Formula & Case & Theory & Remark & Result \\
\hline
hydrogen loss from adsorbed N$_{2}$H$_{4}$ (N$_{2}$H$_{4}$* → NH$_{2}$NH* + H*) on the Rh(211) slab carrying 1.7 preadsorbed C5H4Me groups per nm² & slab area 1.78 × 10⁻¹⁴ cm² per cell & r²SCAN+rVV10//rev-vdW-DF2 & not checked against measurements; the layer has a lower arrangement that the search missed; the slab's lower magnetic state isn't used & reaction energy E$_{rxn}$, non-interacting separate adsorbates -0.50 eV \\
Ir(111) slab, initially bare, with H surface coverage of 15.7 atoms per square nanometre & reaction 1/2 H2(g) → H(surface), periodic surface cell, 0.76 nm² in area & RPBE//r²SCAN+rVV10 & r2SCAN+rVV10 missed its lab check & average reaction energy from zero to this coverage -0.30 eV; interval-averaged reaction energy (coverage from 11.8/nm² to the current coverage) -0.26 eV \\
GaN with dual cation substitution by Li (8.33%) and Ti (16.7%) in the layered-hexagonal (h-BN-type) phase, layers held planar & stress-free, Ga$_{36}$Ti$_{8}$Li$_{4}$N$_{48}$ SQS supercell, one configuration & PBEsol & the same calculation in HSE06 missed its lab check & computed bandgap (counting any defect levels) 1.10 eV \\
rock salt magnesium oxide & As-for-Mg substitution, zero net charge, N↑ − N↓ = 1 & PBEsol & - & As self-force constant along the softest principal axis 8.4 eV/Å²; As self-force constant in the principal direction of intermediate stiffness 8.4 eV/Å²; largest eigenvalue of the on-site force-constant matrix of As 16.9 eV/Å² \\